Calculated properties

Task: estimate the DD-r2SCAN result for the Zn_Si-Zn_Si associate in c-Si (global-minimum configuration found for each charge state).
Answer: transition level above valence band (-1/-2) 0.58 eV, pressure coefficient of the transition level's height above the valence band (-1/-2) 3 meV/GPa and pressure coefficient of the transition level's depth below the conduction band (-1/-2) -20 meV/GPa

Task: estimate the r2SCAN+rVV10 result for Sr-doped polar orthorhombic HfO₂ (Pca2₁) with Sr on 6.25% of cation sites and charge-compensating vacancies on 3.12% of O sites (in-plane lattice fixed to the polar phase's (111) plane at 0% biaxial strain, most stable orientation of this phase, one Hf₃₀Sr₂O₆₂ special quasirandom structure) (remark: not checked against measurements).
Answer: shortest edge of the pseudocubic cell 5.022 Å, middle edge of the pseudocubic cell 5.095 Å and longest edge of the pseudocubic cell 5.257 Å

Q: What does DFT-r2SCAN give for Re migration by the interstitial mechanism in IrSi (Pnma) (axes b < a < c)?
A: The Bader charge of Re (at the transition state) is -0.17 e, the magnetic moment of Re (at the transition state) is 0 μB, the relaxation volume (at the transition state) is 19.0 Å³, the shortest Re-Si distance (at the transition state) is 2.34 Å and the shortest Re-Ir distance (at the transition state) is 2.52 Å.

Q: What does r2SCAN-D4//ωB97X-D3(BJ) give for the reactant complex of the gas-phase oxidative addition RhCp(CO) + PH3 → RhH(PH2)Cp(CO) (S = 0) (remark: not checked against measurements)?
A: The enthalpy at 298 K relative to the separated reactants is -209.9 kJ/mol.

Task: estimate the DFT-r2SCAN result for the Beᵢ-B_Ga associate in hexagonal GaN (charge +2, Cs symmetry, local vibrational mode: the 7th highest of 13, mostly of atoms other than the defect's B and Be, in a phonon gap) (remark: its lab check passed, but had no case like this).
Answer: isotope shift of the harmonic wavenumber (¹⁰B in place of ¹¹B at the defect's B) 0.8 cm-1

Q: What does r2SCAN+rVV10 give for single-layer SnS-type Pb₂SeTe with upper Pb/Se and lower Pb/Te atoms (polar distortion turned 90° onto the zigzag axis, polar-phase cell) (remark: not checked against measurements)?
A: The energy relative to the polar form is 5.43 meV per 4-atom cell.

Task: estimate the DFT-PBEsol result for SiO₂(101)-supported Mg_5 (α-cristobalite phase, 2.4 –OSiMe3 and 2.4 –OH per nm² of surface) (lowest-energy isomer identified, without surface reaction) (remark: the same calculation in r2SCAN+rVV10 missed its lab check; may include a change of the surface itself; an atom lies within the surface; rests on an intact structure that is metastable against reacting with the surface).
Answer: energy per atom relative to the bulk metal 1.20 eV, binding energy per atom against free atoms (positive if bound) 0.52 eV and energy to split into adsorbed clusters of 3 and 2 atoms 1.14 eV

Task: estimate the HSE06 on r2SCAN geometries result for an In atom (bonded to 5 O at 2.03 to 2.22 Å) in amorphous In-Ga-Zn oxide (In:Ga:Zn = 10:1:1) (defect-free, quenched sample 6) (remark: such values missed their lab check, which had only other elements; a learned potential made the glass).
Answer: quadrupole coupling C_Q of ¹¹⁵In 207 MHz

Q: What does r2SCAN on r2SCAN+rVV10 geometries give for a surface W atom (bonded to 10 W, and to N of the adsorbate; level with the adsorbate-free surface's top heavy atom; one of 2 alike) beside the adsorbed product of the step N2H4 → NHNH2* + H* (N2H4 dissociates at a bond to H) on bare W(110) slab (coverage = 0.88/nm2) (remark: the product may have lower forms)?
A: The Bader charge of W (ground state) is 0.26 e, the Bader charge of W (with the core hole, counting its charge) is -0.32 e and the range of the initial-state W 4f7/2 shifts over the like atoms (highest less lowest) is 0.08 eV.

Task: estimate the rev-vdW-DF2 result for CO₂ adsorbed on (112)-oriented, Si-terminated tetragonal MoSi₂ after prior adsorption of 12.1 O atoms/nm² (1.24 nm² of surface per periodic cell) (remark: this method missed its lab check on clean surfaces; the surface itself rearranges; the layer rearranges into a higher form than its reference, and a lower one may exist; the layer has a lower arrangement that the search missed; may include a further rebuilding of the surface).
Answer: adsorption energy (negative if bound) -0.39 eV and change in adsorption energy from the clean surface (positive if weaker) 0.46 eV

Task: estimate the rev-vdW-DF2 result for the reaction Al(dmap)Cl2* → Al(dmap)Cl* + Cl* on Al/Cu-terminated η2-CuAl(001) (axes b < c < a) (dmap: 1-dimethylamino-2-propoxide) (remark: this method missed its lab check).
Answer: activation barrier from the adsorbed reactant 0.16 eV and energy of the transition state relative to the gas-phase reactant -1.84 eV

Task: estimate the PBEsol on r2SCAN geometries result for vacancy-assisted W migration in AuAl₂ (Fm3̄m) (Al-substitutional, in a pair with V_Al, rich limits at Δμi = 0 or zero vacancy formation energy, whichever is reached first, without other compounds) (remark: the same calculation in r2SCAN missed its lab check; diffusion in real samples may be far faster).
Answer: activation energy of diffusion with equilibrium vacancies (Au-rich) 2.56 eV and activation energy of diffusion with equilibrium vacancies (Al-rich) 3.24 eV

Task: estimate the DD-RSH-CAM result for dysprosium-site silver in cubic Dy2O3 (on the 8a site with 6 O neighbours at a mean 2.28 Å).
Answer: emission width at 300 K (electron capture at charge -1) 0.76 eV

Task: estimate the DFT-r2SCAN result for an In atom (bonded to 5 O; 3.58 Å from the defect) at interstitial H (charge -1; as H on metal; nearest metals In at 1.9 Å, In at 2.8 Å, In at 2.8 Å, In at 3.1 Å and In at 3.5 Å) in am-In₂O₃ (remark: not checked against measurements; a learned potential made the glass; usually not the lowest form at this charge; without the cell's charged background, about 0.2 eV higher per unit of positive charge; with the core hole its sign may differ).
Answer: initial-state In 1s binding-energy shift (relative to its element's mean in the defect-free film) 0.19 eV and initial-state In 1s binding-energy shift (relative to the same atom without the defect) 0.01 eV

Task: estimate the r2SCAN molecular dynamics result for a recoiling Ga atom in GaP (F-43m) (bonded to 4 P, 144-atom cell at 0 K, kicked about 3° off [-1-1-1], 68° from pointing at a bonded neighbour, on a line that passes 2.1 Å from the P atom 4.0 Å ahead, one trajectory after a recoil of 9.95 eV).
Answer: time of the highest potential energy 165.7 fs, distance of the struck atom from its site (at the highest potential energy) 3.80 Å, closest Ga-Ga approach in the cell 2.43 Å, closest Ga-P approach in the cell 2.14 Å and closest P-P approach in the cell 3.22 Å

Task: estimate the r2SCAN molecular dynamics result for the recoil ejection of F from the surface of initially bare diamond(100), with symmetric dimers (2×1), then modified (added F: 2.0 per nm²) (outermost F atom with 1 F-C bond to the surface, recoil along the outward surface normal, 1.01 nm² cell, 0 K) (remark: this method missed its lab check on differences between elements' cohesive energies; from the kinematics of one elastic head-on hit from behind, so not a sputtering threshold).
Answer: minimum He ion energy to give the threshold recoil 9.63 eV, minimum Ne ion energy to give the threshold recoil 5.54 eV, minimum Ar ion energy to give the threshold recoil 6.34 eV, minimum Kr ion energy to give the threshold recoil 9.19 eV, minimum Xe ion energy to give the threshold recoil 12.5 eV and minimum electron energy to give the threshold recoil 45.9 keV

Q: What does rev-vdW-DF2 give for a F monomer on bare RuAl(110) (remark: the same calculation in r2SCAN+rVV10 missed its lab check on barriers)?
A: The hopping diffusion barrier in the easiest direction is 0.057 eV and the hopping diffusion barrier in the second easiest direction is 0.661 eV.

Q: What does r2SCAN on r2SCAN+rVV10 geometries give for the reaction Si-C + HCl → Si-Cl + H-C of one molecule with one Si-C bond in amorphous SiOCN with 11 at.% H (Si₄₀O₄₀N₁₈C₁₀H₁₄ model) (at one Si–C bond, 2.03 Å long, picked to give a low transition state, the attacked Si bound to 1 O, 1 N and 2 C and the leaving C bound to 4 Si at 99°, 115° and 116° to the bond) (remark: the same calculation in r2SCAN+rVV10 missed its lab check on reaction energies; the glass is a bond-switching model)?
A: The reaction energy (from the free gas and the empty glass, negative if favourable) is 0.22 eV.

Task: estimate the DFT-HSE06 result for the Oᵢ-Hf_Si associate in β-Si₃N₄ (P6₃/m) (spin magnetic moments of 1 and 0 μB in charge states -1 and -2, respectively, metastable in charge state -1) (remark: one charge is never the lowest (negative U); such values missed their lab check).
Answer: emission width at 0 K (electron capture at charge -1) 0.61 eV and emission width at 0 K (hole capture at charge -2) 0.56 eV

Task: estimate the r2SCAN+rVV10+SOC result for Mn substitutional at the Pt site of freestanding single-layer 1T-PtSe₂ (remark: such values missed their lab check).
Answer: transition level above valence band (0/-1) 1.30 eV, transition level below conduction band (0/-1) 0.09 eV, transition level relative to the vacuum level (0/-1) -4.45 eV, transition level above valence band (-1/-2) 2.14 eV, transition level below conduction band (-1/-2) -0.75 eV and transition level relative to the vacuum level (-1/-2) -3.61 eV

Task: estimate the PBEsol on HSE06 geometries result for the point defect Cd_Sn in rutile SnO₂ (charge +1, spin 3/2, about C1 symmetry, nucleus: Cd with 6 O at 2.11 to 2.31 Å, part of the defect, 2.3 Å from the atom with the most spin) (remark: another electronic state than HSE06's).
Answer: net spin on the atom (in its Voronoi cell) 0.208 electrons

Q: What does rev-vdW-DF2 with HSE06 band edges give for the point defect Bᵢ in B1 PbSe (using elemental reference phases for the atomic chemical potentials) (remark: a lower state may be missing; not checked against measurements)?
A: The formation energy with Fermi level in mid gap is 2.60 eV and the most stable charge with Fermi level in mid gap is 3 e.

Task: estimate the HSE06 on r2SCAN geometries result for an O atom (bonded to 4 Zn; 2.82 Å from the defect) at an O vacancy holding one H (charge +1; as H on metal; the missing O was bonded to 1 Ga and 3 Zn; nearest metals Ga at 1.8 Å, Zn at 2.0 Å, Zn at 2.3 Å, Zn at 3.1 Å and Ga at 3.4 Å) in amorphous oxide of Ga and Zn in the atomic ratio 1:2 (remark: such values missed their lab check; a learned potential made the glass; includes a lasting rearrangement of the glass).
Answer: quadrupole coupling C_Q of ¹⁷O 1.37 MHz

Q: What does r2SCAN+rVV10 give for XeF2 adsorbed on bare Pd(111) (coverage 0.95 per nm², intact) (remark: at best metastable, as a reacted form is lower in r2SCAN+rVV10)?
A: The shortest bond from adsorbate F to surface Pd is 2.14 Å and the largest change in Xe-F bond length on adsorption is 0.211 Å.